Compound & System & Method & Remark & Bader charge of the Al atom [e] & Outward displacement of the Al atom [Å] & Length of the Al atom's shortest bond to the surface [Å] & Number of the Al atom's remaining bonds to the surface \\
\hline
a-Al2O3 with 7.2 F/nm² & top Al atom (originally bonded to 2 O and 2 F) carrying 1 Br (the surface has 1 F fewer), surface unit cell of 1.11 nm² & r2SCAN+rVV10 & one patch of a glass that a learned potential made; the surface is metastable, as it has a lower form & 2.54 & 0.03 & 1.75 & 3 \\